{"formula": "rhombohedral Li₈PbO₆ (lithium lead oxide)", "sg": "R-3, rhombohedral", "case": "shear strain of +6.75% between the [1-100] and [0001] directions", "xc": "HSE06@PBE", "computed smallest direct gap [eV]": 4.102}